Simulation summary

Compound; Space group; System; Method; Remark; Result
TaMo3C2N2; #156; -; PBEsol; -; formation enthalpy -0.4 eV per atom
Hg3Te2I2; #199; -; vdW-DF-cx; -; "shear modulus (VRH average) 5.12 GPa; Hill-averaged Young's modulus 14.30 GPa; elastic modulus C44 11.58 GPa"
ScCo2ZnGe2; #164; -; MACE-MPA-0 (machine-learned potential); -; "shear modulus (VRH average) 53.58 GPa; Hill-averaged Young's modulus 138.7 GPa; elastic modulus C11 229.3 GPa; elastic modulus C12 90.26 GPa; elastic modulus C13 67.86 GPa; elastic modulus C33 139.3 GPa"
Nb2MoO8; Cm; -; r2SCAN; -; "density 4.408 g/cm³; average nearest-neighbour interatomic distance 1.833 Å; lattice parameter a 20.45 Å; cell parameter along the b axis 3.776 Å; lattice parameter c 3.998 Å; β angle of the conventional unit cell 90.45 degrees"
FrLi3S2; P-3m1; +2% biaxial strain in the (10-10) plane; r2SCAN; -; cell volume per atom 34 Å^3/atom
Mn3Mo; Immm; -; r2SCAN; doubtful; cell volume per atom 14 Å^3/atom
Cs2SrMgBi2; #115; -; r2SCAN; -; cell volume per atom 44 Å^3/atom
Mn3Ir; #221; -; LAK; -; cell volume per atom 16 Å^3/atom
ordered SiSe0.5S1.5; #5; -; r2SCAN; -; "average distance d_avg from S to the 2 nearest atoms 2.140 Å; average distance d_avg from Se to the 2 nearest atoms 2.276 Å"
MgZn3Se2Te2; #156; -; evGW0@r2SCAN; -; calculated smallest direct gap 1.851 eV
Sr2RuAgSi2; #115; -; mBEEF; -; DOS near EF (about ±0.2 eV) 0.446 states/eV per atom
YFeB2O6; #148; -; PBEsol; not the ground state; formation enthalpy -2.5 eV per atom
Cs2BaCaZnSe4; Cm; +3% biaxial strain in the (010) plane; BEEF-vdW; -; cell volume per atom 40 Å^3/atom
Ga3AlN2P2; Cm; -0.75% uniaxial strain along [010]; HSE06; -; cell volume per atom 15 Å^3/atom
PbTe; #194; +1.6% axial strain in the [11-20] direction; LDA; -; "E_strained − E_unstrained 0.620 meV/atom; uniaxial stress (tension positive) 0.460 GPa"
BaMg3Se4; Pm-3m; -; PBEsol; -; "transverse elastic wave velocity in the polycrystal 2.678 km/s; Debye temperature from elastic constants 301.9 K"